At the r2SCAN on HSE06 geometries level, the Be-Be pair (Be_Si–Be_Si) in 4H-SiC (4H polytype, charge -1, spin 1/2, on the hexagonal site of Si and the hexagonal site of Si, about C1 symmetry, nucleus: C with 3 Si at 1.86 to 1.87 Å, with the most spin) shows a net spin on the atom (in its Voronoi cell) of 0.478 electrons.

According to PBEsol on HSE06 geometries, La on Zr's site next to W on Hf's site in HfZrO4 (space group Pc) (polar orthorhombic phase, Hf and Zr in alternate (001) planes, charge -2, spin 3/2, about C1 symmetry, nucleus: Zr with 7 O at 2.05 to 2.25 Å, 3.38 Å from the atom with the most spin) has a net spin on the atom (in its Voronoi cell) of 0.017 electrons.

At the HSE06 level, the vacancy-Si pair (V_Al–Si_Al) in wurtzite AlN (charge -1, spin 1/2, about C1 symmetry, nucleus: Si with 4 N at 1.68 to 1.81 Å, part of the defect, 5.02 Å from the atom with the most spin) shows a net spin on the atom (in its Voronoi cell) of 0.000 electrons.

At the PBEsol on HSE06 geometries level, Ti-site Cr in anatase TiO2 (charge +1, spin 1/2, about Cs symmetry, nucleus: Cr with 6 O at 1.63 to 2.07 Å, part of the defect and with the most spin) shows a net spin on the atom (in its Voronoi cell) of 0.998 electrons.

According to HSE06, the vacancy-Ba pair (V_O–Ba_Hf) in monoclinic HfO2 (space group P2_1/c) (charge -1, spin 1/2, on the O site with 3 Hf at a mean 2.08 Å, about C1 symmetry, nucleus: Hf with 6 O at 1.99 to 2.24 Å, 3.59 Å from the atom with the most spin) has a net spin on the atom (in its Voronoi cell) of 0.212 electrons, a net s spin on the atom (in its PAW sphere) of 0.004 electrons, a net p spin on the atom (in its PAW sphere) of 0.007 electrons and a net d spin on the atom (in its PAW sphere) of 0.105 electrons.

According to HSE06, Ge-site Mo in rutile GeO2 (charge +1, spin 1/2, about D2h symmetry, nucleus: Ge with 6 O at 1.85 to 1.92 Å, 2.94 Å from the atom with the most spin, mean of 2 alike) has a net spin on the atom (in its Voronoi cell) of 0.017 electrons, a net s spin on the atom (in its PAW sphere) of 0.013 electrons, a net p spin on the atom (in its PAW sphere) of 0.008 electrons and a net d spin on the atom (in its PAW sphere) of 0.001 electrons.

According to PBEsol on HSE06 geometries, the Co-Ga pair (Co_i–Ga_Si) in diamond cubic Si (charge 0, spin 1, about C3v symmetry, nucleus: Co with 1 Ga at 2.43 Å and 9 Si at 2.45 to 2.76 Å, part of the defect and with the most spin) has a net spin on the atom (in its Voronoi cell) of 1.311 electrons.

According to HSE06, the Na-Zr pair (Na_i–Zr_Si) in alpha-quartz SiO2 (space group P3_221) (charge 0, spin 1/2, about C1 symmetry, nucleus: Zr with 4 O at 1.97 to 2.06 Å, part of the defect and with the most spin) (remark: this charge is never the stable one) has a net spin on the atom (in its Voronoi cell) of 0.685 electrons, a net s spin on the atom (in its PAW sphere) of 0.082 electrons, a net p spin on the atom (in its PAW sphere) of -0.002 electrons, a net d spin on the atom (in its PAW sphere) of 0.439 electrons and a net f spin on the atom (in its PAW sphere) of 0.001 electrons.